Calculated properties

Formula  System  Method  Remark  Result
Hf interface diffusion at the Rh(111) ∥ α-Al$_{2}$O$_{3}$(0001) CSL interface (Al-terminated)  matched at 3:1 surface cells, rotated by 30°, Al2O3 strained by -2.2% and -2.2%  GGA-PBEsol  the same calculation in r2SCAN missed its lab check; an idealized interface; the cell's two interfaces act on each other across the thin layer  ΔE$_{sub}$ of Hf relative to the most stable Hf state there 0.00 eV; ΔE(Hf_Rh–V_Rh) vs. the lowest-energy Hf configuration there 0.71 eV
Hf diffusion along the coincidence interface of Ir(111) with Ti-terminated TiN(111)  matched at 16:13 surface cells, rotated by 13.9°, TiN strained by 0.8% and 0.8%  RPBE  the same calculation in r2SCAN missed its lab check; an idealized interface  ΔE$_{sub}$ of Hf relative to the most stable Hf state there 0.00 eV